Ca2Ge3Pt4Sn in P-4m2, no. 115 by r²SCAN (remark: metallic, and in good metals electrons carry most of the heat) -> Pugh ratio (K/G) 5.03, longitudinal sound velocity vL 3.76 km s⁻¹, transverse sound velocity 1.49 km s⁻¹, average acoustic velocity 1.69 km s⁻¹, Debye temperature TD 187 K, κ_min 0.52 W/m·K
BaCo4O7Yb in Pna21, no. 33 by r²SCAN+U -> Co 3d electron count per atom (filled states) 7.1, centre of gravity of the occupied Co 3d states with respect to the top of the valence band -3.15 eV, O 2p electron count per atom (filled states) 5.2, centre of gravity of the occupied O 2p states with respect to the top of the valence band -3.25 eV
La3O12Sb5 in I-43m, no. 217 by r²SCAN -> bulk modulus K 58 GPa
InIr4Sc3 in R-3m, no. 166 by r²SCAN -> average volume per atom 16.5 Å^3/atom
As3Ir6SiSr in P-6m2, no. 187 by r²SCAN -> real part of the dielectric function at 633 nm 13, dielectric loss factor ε″ at 633 nm wavelength 18
BaSrCa2Pd in P4/mmm by r²SCAN -> R at λ = 450 nm 38 %, R at λ = 550 nm 61 %, R at λ = 633 nm 61 %, R at λ = 650 nm 63 %
NbPt6Sc in P4/mmm, no. 123 by r²SCAN -> C_abs/V of a small sphere in water (400–700 nm) 6.7 μm²/μm³, C_abs/V of a small sphere in water (700–1350 nm) 2.3 μm²/μm³
Au2Cu9Ge in P4/mmm, no. 123 by r²SCAN -> R at λ = 450 nm 59 %, R at λ = 550 nm 63 %, R at λ = 633 nm 70 %, R at λ = 650 nm 72 %